Simulation summary

formula; theory; remark; energy required to break the bond at T = 0 K [eV]
the gas-phase dissociation CClBr → CCl + Br; B2GP-PLYP-D3(BJ)//ωB97X-D3(BJ); not checked against measurements; 2.54